{"compound": "a-SiO2 with 2.1 OSiMe3/nm² and 2.1 OH/nm²", "system": "etch step (*O)3Si(OH) + HF(g) + HF(g) → (*O)2SiF(OH) + *OH + HF(g) (HF breaking the Si-O back bond, with a second HF as the proton's relay), reacting Si initially has O nearest neighbors at 1.60, 1.61, 1.62 and 1.65 Å and loses its bond to the one at 1.60 Å, 1.45 nm² cell", "method": "rev-vdW-DF2//r²SCAN+rVV10", "remark": "r2SCAN+rVV10 missed its lab check on barriers; a higher saddle may lie on the way; one patch of a glass that a learned potential made; one site of one small amorphous model", "activation barrier (from the adsorbed state) [eV]": 1.39, "transition-state energy (relative to the separated reactants) [eV]": 0.35, "reverse barrier (from the adsorbed products) [eV]": 0.26}